K3MgZn2P3O12 in C2, No. 5, on the lattice of K3MgZn2As3O12 by r2SCAN -> computed smallest direct gap 4.663 eV
Fe6InSb in P4/mmm, +3.6% biaxial strain in the (001) plane, other dimensions held by PBEsol -> density of states within about 0.2 eV of the Fermi level 0.778 states/eV per atom, spin polarisation near the Fermi level -20.61 %, largest spin moment on one atom 2.528 μB, magnetocrystalline anisotropy (positive for an easy axis) -0.012 meV/atom, magnetocrystalline anisotropy per volume (positive for an easy axis) -0.135 MJ/m³, orbital moment of the most magnetic element 0.072 μB
KOsOBr4 in C2/m, No. 12 by MS-PBEl (remark: doubtful: it includes the strain energy of another functional's geometry) -> energy of formation -0.7 eV per atom
Ba2ULi2S5 in C2/m, No. 12 by PBEsol -> elastic Debye temperature 256.5 K